r²SCAN+rVV10 predicts that the reaction O-AlMeCl* + NH2 → O-AlCl(CH2)* + NH3 (hydrogen abstraction by a radical; following O-H* + AlMe2Cl → O-AlMeCl* + CH4; the grafted Al is bonded to one O and one OH of the surface) on (101) surface of α-cristobalite SiO2 with 4.9 Q³ silanols per nm² (1.63 nm² cell) (remark: not checked against measurements; a lower path may exist; depends by tenths of an eV on whether the radical is hydrogen-bonded; depends on whether the radical takes a hydrogen bond) has an E_act (adsorbed reactants → TS) of 0.27 eV, a ΔE‡ relative to separated reactants of 0.16 eV and a backward activation energy from the adsorbed product complex of 0.61 eV.